optB88-vdW//rev-vdW-DF2 gives the reaction IrH(PF₃)₄(g) + 1/3 Si₃H₈(g) → IrSi(s) + 4 PF₃(g) + 11/6 H₂(g) (remark: this method missed its lab check, putting depositions too far uphill) an E_elec(products) − E_elec(reactants) of 0.52 eV, a Δ_rG at 200 °C, p_i = 1 bar for every gas of -2.87 eV, a Δ_rG at 300 °C, p_i = 1 bar for every gas of -3.50 eV and a Δ_rG at 400 °C, p_i = 1 bar for every gas of -4.12 eV. RPBE//rev-vdW-DF2 predicts that the reaction RuCl2(CO)3(g) → Ru(s) + Cl2(g) + 3 CO(g) (remark: this method missed its lab check, putting depositions too far uphill) has an E_elec(products) − E_elec(reactants) of 3.87 eV, a Δ_rG at 200 °C, p_i = 1 bar for every gas of 1.76 eV, a Δ_rG at 300 °C, p_i = 1 bar for every gas of 1.36 eV and a Δ_rG at 400 °C, p_i = 1 bar for every gas of 0.97 eV. optB88-vdW//rev-vdW-DF2 gives the reaction Ir(acac)(CO)2(g) + 9/2 O2(g) → Ir(s) + 6 CO2(g) + CO(g) + 7/2 H2(g) (acac: acetylacetonate) (remark: this method missed its lab check, putting depositions too far uphill) an E_elec(products) − E_elec(reactants) of -16.91 eV, a Δ_rG at 200 °C, p_i = 1 bar for every gas of -20.35 eV, a Δ_rG at 300 °C, p_i = 1 bar for every gas of -20.94 eV and a Δ_rG at 400 °C, p_i = 1 bar for every gas of -21.54 eV. rev-vdW-DF2 gives the reaction Ni(CH2CHCH2)2(g) + 2 SiH4(g) → NiSi2(s) + 3 C2H2(g) + 6 H2(g) (remark: this method missed its lab check, putting depositions too far uphill) an E_elec(products) − E_elec(reactants) of 4.76 eV, a Δ_rG at 200 °C, p_i = 1 bar for every gas of 0.39 eV, a Δ_rG at 300 °C, p_i = 1 bar for every gas of -0.38 eV and a Δ_rG at 400 °C, p_i = 1 bar for every gas of -1.16 eV. r2SCAN+rVV10//rev-vdW-DF2 gives the reaction Rh(CH2CHCH2)(CO)2(g) → Rh(s) + 3/2 C2H2(g) + 2 CO(g) + H2(g) (remark: this method missed its lab check, putting depositions too far uphill) an E_elec(products) − E_elec(reactants) of 4.89 eV, a Δ_rG at 200 °C, p_i = 1 bar for every gas of 2.19 eV, a Δ_rG at 300 °C, p_i = 1 bar for every gas of 1.71 eV and a Δ_rG at 400 °C, p_i = 1 bar for every gas of 1.23 eV. rev-vdW-DF2 gives the reaction Ni(CH2CHCH2)Cp(g) + 23 Al(CH3)2Cl(g) → NiAl3(s) + 17/2 AlCp(g) + 23/2 Al(CH3)Cl2(g) + 71/2 H2(g) (remark: this method missed its lab check, putting depositions too far uphill) an E_elec(products) − E_elec(reactants) of 24.71 eV, a Δ_rG at 200 °C, p_i = 1 bar for every gas of 5.81 eV, a Δ_rG at 300 °C, p_i = 1 bar for every gas of 3.05 eV and a Δ_rG at 400 °C, p_i = 1 bar for every gas of 0.23 eV. r2SCAN+rVV10//rev-vdW-DF2 gives the reaction RhH(PF3)4(g) + SiHCl3(g) + 1/2 H2(g) → RhSi(s) + 4 PF3(g) + 3 HCl(g) (remark: this method missed its lab check, putting depositions too far uphill) an E_elec(products) − E_elec(reactants) of 3.44 eV, a Δ_rG at 200 °C, p_i = 1 bar for every gas of -0.03 eV, a Δ_rG at 300 °C, p_i = 1 bar for every gas of -0.69 eV and a Δ_rG at 400 °C, p_i = 1 bar for every gas of -1.35 eV. optB88-vdW//rev-vdW-DF2 predicts that the reaction 3 Ir(EtCp)(cod)(g) + 5/2 Si2H6(g) → Ir3Si5(s) + 3 cyclo[C(CHCH3)CHCHCHCH](g) + 3 CHCCCH(g) + 6 C2H2(g) + 18 H2(g) (cod: 1,5-cyclooctadiene) (remark: this method missed its lab check, putting depositions too far uphill) has an E_elec(products) − E_elec(reactants) of 25.74 eV, a Δ_rG at 200 °C, p_i = 1 bar for every gas of 5.07 eV, a Δ_rG at 300 °C, p_i = 1 bar for every gas of 1.50 eV and a Δ_rG at 400 °C, p_i = 1 bar for every gas of -2.13 eV. rev-vdW-DF2 gives the reaction 11/4 Mo3Si(s) + SiH3CH3(g) → 5/4 Mo5Si3(s) + Mo2C(s) + 3 H2(g) (remark: not checked against measurements) an E_elec(products) − E_elec(reactants) of -0.38 eV, a Δ_rG at 200 °C, p_i = 1 bar for every gas of -1.69 eV, a Δ_rG at 300 °C, p_i = 1 bar for every gas of -1.89 eV and a Δ_rG at 400 °C, p_i = 1 bar for every gas of -2.10 eV. RPBE//rev-vdW-DF2 predicts that the reaction 2 NiCp2(g) + Si2H6(g) → Ni2Si(s) + cyclo[CH(SiH3)CHCHCHCH](g) + 3 CpH(g) (remark: this method missed its lab check, putting depositions too far uphill) has an E_elec(products) − E_elec(reactants) of -3.40 eV, a Δ_rG at 200 °C, p_i = 1 bar for every gas of -3.88 eV, a Δ_rG at 300 °C, p_i = 1 bar for every gas of -4.02 eV and a Δ_rG at 400 °C, p_i = 1 bar for every gas of -4.14 eV. RPBE//rev-vdW-DF2 predicts that the reaction Ti(C6H6)2(g) + 1/2 [AlCl3]2(g) + 3/2 H2(g) → TiAl(s) + 2 C6H6(g) + 3 HCl(g) (remark: this method missed its lab check, putting depositions too far uphill) has an E_elec(products) − E_elec(reactants) of 2.10 eV, a Δ_rG at 200 °C, p_i = 1 bar for every gas of 0.73 eV, a Δ_rG at 300 °C, p_i = 1 bar for every gas of 0.44 eV and a Δ_rG at 400 °C, p_i = 1 bar for every gas of 0.16 eV. r2SCAN+rVV10//rev-vdW-DF2 predicts that the reaction Mo((CH3)3CN)2(N(CH3)2)2(g) + 8 H2O(g) → Mo(s) + 2 CH3C(CH2)CH3(g) + 4 CO2(g) + 15 H2(g) + 2 N2(g) (remark: this method missed its lab check, putting depositions too far uphill) has an E_elec(products) − E_elec(reactants) of 8.68 eV, a Δ_rG at 200 °C, p_i = 1 bar for every gas of -2.54 eV, a Δ_rG at 300 °C, p_i = 1 bar for every gas of -4.25 eV and a Δ_rG at 400 °C, p_i = 1 bar for every gas of -6.00 eV.